tetragonal Zn2K2RbF7 (I4/mmm), at 300 K / r²SCAN / κ<sub>lat</sub> (a axis): 2.4 W/(m·K) / LTC along the b-axis: 2.4 W/(m·K) / lattice part of the thermal conductivity along c: 1.4 W/(m·K)